Si, substitutional boron impurity neighboring a cobalt interstitial defect, charge 0, spin 1, about C3v symmetry, nucleus: Si with 4 Si at 2.35 to 2.36 Å, 4.54 Å from the atom with the most spin, mean of 3 alike / HSE06 (remark: the isotropic part lacks core polarization) / isotropic ²⁹Si hyperfine coupling a -3.67 MHz / axial ²⁹Si hyperfine coupling b (A∥ = a + 2b) -0.45 MHz